DFT results

Compound, Symmetry, System, Functional, Remark, ΔE for the lowest-energy site swap of two unlike atoms [eV]
Sc₂CuAl₃, P6₃/mmc, elements: metals, r2SCAN, -, 0.20
Y₅Ni₂Bi, I4/mcm, -, r2SCAN, -, 1.18
Y2RhSi, Amm2, elements: metals, r2SCAN, -, 0.56
Fe₃IrSi₄, R3, -, r2SCAN, -, -0.10
CaPdAs, Pnma, -, r2SCAN, another defect is cheaper, 1.99
Cu₂MgGeTe₄, I4̄2m, elements: metals, r2SCAN+rVV10, -, 0.20
Ag₃BeTe₄, I4̄2m, elements: metals, r2SCAN, -, 0.22
Cs₂ZnZrSe₄, Fddd, -, r2SCAN, -, 1.22
CuGeAsS, Pca21, elements: metals, r2SCAN, -, 1.05
Co2FeSi, Fm-3m, -, r2SCAN, -, 0.66
spinel cadmium thioaluminate, Fd3̄m, -, r2SCAN, -, 0.55
CaZrPd₂, Fm3̄m, elements: metals, r2SCAN, -, -1.25